{"formula": "gas-phase dissociation ZrF(NMe2)⁻ → Zr(NMe2) + F⁻", "xc": "ωB97M-V//ωB97X-D3(BJ)", "remark": "not checked against measurements; a ground state's spin is unsure", "fragmentation energy at 0 K [eV]": 4.04}
{"formula": "the gas-phase insertion WO2Cl2 + SiCl2 → WO2(SiCl3)Cl", "xc": "ωB97X-D3(BJ)", "product W-Cl distance for the bond that was broken [Å]": 3.70, "residual W···Cl Mayer bond order in the product after cleavage of that bond": 0.05, "r(W–Si) for the bond formed in the product [Å]": 2.54, "Mayer bond order of the new W-Si bond in the product": 0.86, "r(Si–Cl) for the bond formed in the product [Å]": 2.03, "Mayer bond order of the new Si-Cl bond in the product": 1.21}
{"formula": "gaseous TaF5", "case": "10 Pa in N2 carrier gas at 100 Pa", "xc": "unimolecular rate theory on ωB97M-V//PBE0-D3(BJ)", "remark": "this method missed its lab check on main-group rates; faster routes may be missing", "decadic logarithm of the maximum total rate coefficient for single-step unimolecular decomposition in s⁻¹ at 100 °C": -64.2, "decadic logarithm of the maximum total rate coefficient for single-step unimolecular decomposition in s⁻¹ at 200 °C": -45.5, "decadic logarithm of the maximum total rate coefficient for single-step unimolecular decomposition in s⁻¹ at 300 °C": -34.5, "decadic logarithm of the maximum total rate coefficient for single-step unimolecular decomposition in s⁻¹ at 400 °C": -26.7}
{"formula": "GeH2 adsorbed on α-cristobalite SiO2(101) with 4.9 single silanols per nm²", "case": "coverage 0.61 per nm², intact", "xc": "rev-vdW-DF2//r2SCAN+rVV10", "remark": "the same calculation in r2SCAN+rVV10 missed its lab check; at best metastable, as a reacted form is lower in r2SCAN+rVV10", "energy of adsorption, negative when adsorption is favorable [eV]": -0.83}
{"formula": "gas-phase reaction InCpCl2 → InCl2 + Cp", "xc": "a collision-limit estimate on CCSD(T)//PBE0-D3(BJ)", "remark": "not checked against measurements", "log10 of an upper bound on the high-pressure rate constant in s⁻¹ at 200 °C": -4.7, "log10 of an upper bound on the high-pressure rate constant in s⁻¹ at 300 °C": -0.5, "log10 of an upper bound on the high-pressure rate constant in s⁻¹ at 400 °C": 2.5}
{"formula": "the reaction Ir(MeCp)(chd)* → Ir(cyclo[CH2CHCHCHCHCH])(MeCp)* + H* on Ir(111) precovered with 5.0 O per nm²", "case": "1.61 nm² cell, chd: 1,3-cyclohexadiene", "xc": "harmonic transition-state theory on RPBE//rev-vdW-DF2", "remark": "may be too fast, as any rise to the separated fragments isn't counted; the reactant is unbound in this method, so this means little", "log10 of the forward rate coefficient in s⁻¹ at 200 °C": 13.0, "log10 of the forward rate coefficient in s⁻¹ at 300 °C": 13.1, "log10 of the forward rate coefficient in s⁻¹ at 400 °C": 13.1}
{"formula": "hydroxylated α-Al2O3(1-102), with 4.1 terminal OH and 4.1 bridging OH per nm²", "case": "band of the bend of OH bonded to three Al (the higher in wavenumber of 2 such; 5 modes per cell), 1.2 nm² cell", "xc": "rev-vdW-DF2", "remark": "not checked against measurements", "absolute IR intensity A per cell (E-field perpendicular to the surface) [km/mol]": 4.7}
{"formula": "a-InGaZnO4 with an OH site density of 6.9 sites/nm²", "case": "reaction HfCl4 → HfCl3* + Cl* at a full inhibitor layer of aniline (bound by aniline + OH* → C6H6N* + H2O; 4.3 per nm²), lateral cell area: 1.16 nm²", "xc": "optB88-vdW//r2SCAN+rVV10", "remark": "not checked against measurements; an unconfirmed saddle; one patch of a glass that a learned potential made; the slab has a lower form", "ETS − E(separated reactants) [eV]": 0.94, "ETS − EIS, with the adsorbed state as initial state (IS) [eV]": 1.61, "transition-state energy difference between the inhibited and uninhibited surfaces (inhibited − uninhibited, each at its best site) [eV]": 2.64}
{"formula": "Cd-substituted GaAs (F-43m, 3.7% Cd occupancy on the Ga site, 8.1×10²⁰ cm⁻³)", "case": "periodic charge-neutral doping, pristine r2SCAN lattice constants, SOC not included", "xc": "TASK on r2SCAN geometries", "remark": "not checked against measurements", "conduction valley offset ΔEL from the band edge (undoped host) [eV]": 0.337, "doping-induced change in the conduction valley offset EL − Ec [eV]": 0.018}
{"formula": "gaseous butylamine (BuNH2)", "case": "N atom (bonded to 2 H and C), gas phase, single molecule", "xc": "r2SCAN+rVV10", "N-H bond distance [Å]": 1.01, "N-C bond distance [Å]": 1.46}
{"formula": "the reaction Al(C2H5)2F* → Al(C2H5)F* + C2H5* on Al-terminated γ-TiAl(110)", "xc": "RPBE//rev-vdW-DF2", "ETS − EIS, with the adsorbed reactant as initial state [eV]": 0.04, "TS energy vs. gas-phase reactant [eV]": -0.57}
{"formula": "Gd-doped m-ZrO2 (P21/c), 6.25 cat% Gd, with 1.56% compensating O vacancies", "case": "on a (111) polar-phase template at +2% epitaxial strain, in its own energetically favored orientation, one Zr30Gd2O63 quasirandom configuration", "xc": "r2SCAN+rVV10", "effective coordination number of Gd": 6.8, "mean bond length at Gd sites [Å]": 2.297, "effective coordination number of Zr": 6.6, "mean bond length at Zr sites [Å]": 2.137, "effective coordination number of O": 3.3, "mean bond length at O sites [Å]": 2.140}